PBEsol+SOC gives the Y-Ir-Pt-Sn compound Y3IrPt2Sn3 (P-62m) an electron-phonon resistivity at 300 K of 28.0 μΩ cm.
PBEsol+SOC predicts that ordered W0.25Mo0.75 (P2/m) has an electron-phonon resistivity at 300 K of 5.8 μΩ cm.